DFT results

## CaZrO₃ perovskite, epitaxial (001) film, +2% in-plane biaxial strain, P21/m symmetry
r2SCAN+rVV10 results
remark: not checked against measurements
average Ca–ligand bond length: 2.465 Å
minimum Ca bond distance d_min: 2.343 Å
effective number of neighbours coordinating calcium: 6.2
largest deviation of Ca from its ideal lattice site: 0.31 Å
average Zr–ligand bond length: 2.111 Å
minimum Zr bond distance d_min: 2.077 Å